Calculated properties

## threefold-coordinated Si atom bonded to two Si and one O, close to the HfSiO4/Si(001) interface, 0.7 Å into the Si from interface 1, the upper (001) face of Si against HfSiO4, total charge 0, reaction: Si• + H2O → Si-OH + H
r2SCAN+rVV10 results
remark: one path at one site in one model; the released atom ends up bonded, not free; not checked against measurements
FS energy referenced to the separated reactants, neutral dangling bond and gas-phase H2O: -1.00 eV

## Si dangling bond with one O and two C back-bonds close to the interface between a SiO2 overlayer and 3C-SiC(001), 0.8 Å into the 3C-SiC from interface 1, total charge 0, reaction: Si• + H2O → Si-OH + H
LC-ωPBE results
remark: one path at one site in one model; the bonds that change differ from those named; the products have a lower arrangement; not checked against measurements
FS energy referenced to the separated reactants, neutral dangling bond and gas-phase H2O: 1.48 eV